* amorphous InGaZnO4, In atom (bonded to 5 O; to 6 O without the defect; 3.88 Å from the defect) at interstitial H (charge -1; as H on metal; nearest metals Zn at 1.7 Å, Ga at 1.7 Å, Ga at 3.1 Å, In at 3.4 Å and In at 3.4 Å): DFT-r2SCAN (remark: such values missed their lab check, which had only other elements; a learned potential made the glass; usually not the lowest form at this charge; includes a lasting rearrangement of the glass) ¹¹⁵In C_Q -322 MHz, η (EFG) 0.78
* amorphous In-Zn-O with In:Zn = 1:1, In atom (bonded to 6 O at 2.10 to 2.28 Å), pristine structure from quench run 1: HSE06 on r²SCAN geometries (remark: such values missed their lab check, which had only other elements; a learned potential made the glass; the sign means little, as η is near 1) ¹¹⁵In C_Q 188 MHz
* amorphous In2O3, In atom (bonded to 5 O; to 6 O without the defect; 2.41 Å from the defect) at an O vacancy (charge +2; the missing O was bonded to 4 In; nearest metals In at 2.2 Å, In at 2.4 Å, In at 2.4 Å, In at 2.7 Å and In at 4.0 Å): HSE06 on r²SCAN geometries (remark: such values missed their lab check, which had only other elements; a learned potential made the glass; the sign means little, as η is near 1) ¹¹⁵In C_Q -207 MHz
* amorphous indium gallium zinc oxide with an atomic ratio of In:Ga:Zn = 10:1:1, In atom (bonded to 6 O at 2.11 to 2.32 Å), pristine structure from quench run 1: LAK on r²SCAN geometries (remark: such values missed their lab check, which had only other elements; a learned potential made the glass) ¹¹⁵In C_Q 176 MHz
* amorphous indium gallium zinc oxide with an atomic ratio of In:Ga:Zn = 4:1:1, In atom (bonded to 6 O at 2.13 to 2.30 Å), pristine structure from quench run 2: DFT-r2SCAN (remark: such values missed their lab check, which had only other elements; a learned potential made the glass) ¹¹⁵In C_Q 160 MHz, η (EFG) 0.60
* amorphous indium gallium zinc oxide with an atomic ratio of In:Ga:Zn = 4:2:3, In atom (bonded to 5 O; 3.76 Å from the defect) at interstitial H (charge -1; as H on metal; nearest metals In at 1.8 Å, In at 2.1 Å, Zn at 2.5 Å, Ga at 2.5 Å and Zn at 3.2 Å): DFT-r2SCAN (remark: such values missed their lab check, which had only other elements; a learned potential made the glass; usually not the lowest form at this charge) ¹¹⁵In C_Q 154 MHz, η (EFG) 0.13
* amorphous indium gallium zinc oxide with an atomic ratio of In:Ga:Zn = 2:1:1, In atom (bonded to 6 O; 3.76 Å from the defect) at interstitial H (charge +1; as a hydroxyl; nearest metals Zn at 2.5 Å, Ga at 2.5 Å, In at 2.6 Å, Ga at 2.7 Å and In at 2.8 Å): LAK on r²SCAN geometries (remark: such values missed their lab check, which had only other elements; a learned potential made the glass) ¹¹⁵In C_Q -107 MHz
* amorphous indium gallium zinc oxide with an atomic ratio of In:Ga:Zn = 2:2:1, In atom (bonded to 6 O at 2.07 to 2.48 Å), pristine structure from quench run 7: HSE06 on r²SCAN geometries (remark: such values missed their lab check, which had only other elements; a learned potential made the glass; the sign means little, as η is near 1) ¹¹⁵In C_Q -178 MHz